DFT results

Crystal, Symmetry, Method, Remark, Result
ZrTeSeS, #11, r2SCAN+rVV10, -, elastic constant C25 0.6 GPa
P-4m2 InGaAs2(112) [zincblende (110)] on I4/mmm Bi2O2Se(103), -, r2SCAN+rVV10 with HSE06 band edges, this method missed its lab check, ΔEc (InGaAs₂ relative to Bi₂O₂Se) 0.46 eV